DFT results

Q: What does PBE give for a neutral Br interstitial (Br_i) in Br3PSc2 (space group P4/mmm) (24-atom cell, from the pure elements)?
A: The formation enthalpy is 0.01 eV.

Q: What does AM05 give for a neutral Cd vacancy (VCd) (next to 1 Se and 3 Te) in ordered CdSe0.5Te0.5 (space group R3m) (28-atom cell, from the pure elements) (remark: doubtful: it includes the strain energy of another functional's geometry)?
A: The formation enthalpy is 2.58 eV.

Task: estimate the PBE result for a neutral K vacancy (VK) in cubic perovskite potassium nickel trifluoride (40-atom cell, from the pure elements).
Answer: formation enthalpy 4.50 eV

Task: estimate the PBE result for a neutral Cu vacancy (VCu) in CaCu2O3 (space group Pmmn) (24-atom cell, from the pure elements).
Answer: formation enthalpy 1.11 eV

Q: What does SevenNet-l3i5 (machine-learned potential) give for a neutral F vacancy in K2TiF6 (space group P-3m1) (27-atom cell, from the pure elements)?
A: The formation enthalpy is 4.44 eV.

Q: What does PET-OMat-S (machine-learned potential) give for a neutral As vacancy (VAs) in ThCr2Si2-type As2BaPd2 (25-atom cell, from the pure elements)?
A: The formation enthalpy is 0.84 eV.

Q: What does SevenNet-l3i5 (machine-learned potential) give for a neutral K vacancy in KNbO3 (space group P4mm) (30-atom cell, from the pure elements)?
A: The formation enthalpy is 4.05 eV.

Q: What does PBE+D3(BJ) give for neutral antisite S on the Ta sublattice (STa) in MoS2Se2Ta (space group P3m1) (24-atom cell, from the pure elements)?
A: The formation enthalpy is 4.27 eV.